First-principles data

Pt₃In₈Ga intermetallic (Pm-3m), neutral vacancy on the Pt sublattice, calculated in a cell of 24 atoms
functional: HSE03
density of states N(E) averaged over approximately E_F ± 0.4 eV: 0.315 states/eV per atom